Computed values

Within the study of doping limits (r²SCAN+rVV10, against HSE06's band edges), ZnAlSbTe [P3m1] is found to have a p-type doping limit relative to the valence band maximum of 0.22 eV and an n-type pinning energy below the CBM of 0.91 eV.
Within r²SCAN+rVV10, the (010) facet of Ag2CdGeTeS3 [#8] is found to have an E_ads of intact H2S with the calculation's own functional of -0.88 eV.
Ba2Pd10H [#35] was studied in RPBE (remark: −0.70 eV and −0.43 eV on other faces), where its E_ad of H using RPBE equals -0.40 eV.
Within r2SCAN, Np3Ni8Zn [R3m] is found to have a net spin moment of 0.02 μB/atom.
Within r2SCAN, Pd2Al5 [#194] is found to have a ΔH_f of -0.51 eV per atom.
Within r2SCAN, helium at an interstitial site in Ti3FeAs2 [#115] is found to have a He–host binding energy for a single guest atom of -3.17 eV, an effective volume of one added helium atom of 7.6 Å³ and a He-induced change in net cell magnetic moment (one atom added) of 0.00 μ_B.
Zr4TaAl3 [#140] was studied in PBEsol, where its modulus of rigidity equals 46 GPa and its modulus of elasticity equals 122 GPa.
The (301) facet of CrAu4 [#87] was studied in r2SCAN, where its surface formation energy equals 1.19 J/m^2.
NdMg5Sb4 [#164] was studied in r²SCAN+rVV10 (remark: 4f levels left out), where its calculated energy gap equals 0.00 eV.
The (11-24) facet of FeAs [#194] was studied in r2SCAN, where its E_vac − E_F equals 4.67 eV.
Ti4SnN2 [#63] was studied in r2SCAN, where its average volume per atom equals 13.3 Å3/atom.
CaLaGe3 [Cmcm] was studied in r2SCAN, where its average volume per atom equals 24.4 Å3/atom.